Calculated properties

1. HfGe₃Zr₄N₂ (Fmmm, no. 69): MACE-MPA-0 (machine-learned potential) (remark: doubtful: it relaxed to a cell whose proportions differ from the given one's by over 8%) lowest zone-centre optic mode frequency (negative when imaginary) -99.57 cm⁻¹
2. BeSiSb₂ (I4̄2d, no. 122): LDA lowest zone-centre optic mode frequency (negative when imaginary) 77.50 cm⁻¹
3. zinc lead fluoride ZnPbF₆ (R3̄, no. 148), uniaxial ε_[11̄00] = +3%, ε⊥ = 0: GGA-PBEsol lowest zone-centre optic mode frequency (negative when imaginary) 97.50 cm⁻¹
4. intermetallic YPb₂ (Cmcm, no. 63), (100) biaxial strain, ε = -1.5%: PET-MAD-S 1.6 (machine-learned potential) lowest zone-centre optic mode frequency (negative when imaginary) 28.35 cm⁻¹
5. L12 Pd₃Sn (Pm3̄m, no. 221), (111) biaxial strain, ε = -0.75%: PET-OMAD-S (machine-learned potential) lowest zone-centre optic mode frequency (negative when imaginary) 115.2 cm⁻¹
6. ordered Ca₂Sb₀.₅As₀.₅ (P4/mmm, no. 123): HSE12 lowest zone-centre optic mode frequency (negative when imaginary) 99.40 cm⁻¹
7. ordered Cd₀.₂₅Zn₀.₇₅O (R3m, no. 160), (112̄0) biaxial strain, ε = -1.6%: GGA-PBEsol lowest zone-centre optic mode frequency (negative when imaginary) 36.52 cm⁻¹
8. ordered MoS₀.₅SeTe₀.₅ (Pm, no. 6), (001) biaxial strain, ε = +2%: HSE06+D3 lowest zone-centre optic mode frequency (negative when imaginary) 104.6 cm⁻¹
9. bismuth oxyselenide (I4/mmm, no. 139): GGA-PBEsol lowest zone-centre optic mode frequency (negative when imaginary) 52.67 cm⁻¹
10. ScYN2 (Pmm2): r²SCAN lowest zone-centre optic mode frequency (negative when imaginary) 72.26 cm⁻¹
11. ordered Hg₀.₂₅Zn₀.₅Cd₀.₂₅S₀.₂₅Se₀.₇₅ (Cm, no. 8), (001) biaxial strain, ε = +0.75%: HSE lowest zone-centre optic mode frequency (negative when imaginary) 31.35 cm⁻¹
12. vanadium niobium nitride V₂Nb₃N₅ (P6̄m2, no. 187): PET-OMat-S (machine-learned potential) lowest zone-centre optic mode frequency (negative when imaginary) 112.8 cm⁻¹
13. Sr2ScBiO6 (R-3), on the lattice of Ba2ScBiO6: r²SCAN lowest zone-centre optic mode frequency (negative when imaginary) -33.21 cm⁻¹
14. LuCo2Ge2 (I4/mmm), +3% uniaxial strain along [001]: HISS lowest zone-centre optic mode frequency (negative when imaginary) 104.7 cm⁻¹
15. iron gallium boride Fe₂GaB₂ (Cmmm, no. 65): HSE lowest zone-centre optic mode frequency (negative when imaginary) 141.5 cm⁻¹
16. barium cobalt gold nitride Ba₂CoAuN (P4/mmm, no. 123), under 1.5 GPa: r²SCAN lowest zone-centre optic mode frequency (negative when imaginary) 37.97 cm⁻¹